DFT results

PET-OMat-S (machine-learned potential) gives the Cu2MoNi (110) surface [P4mm] (9.1 Å film) a surface energy γ of 2.13 J m-2.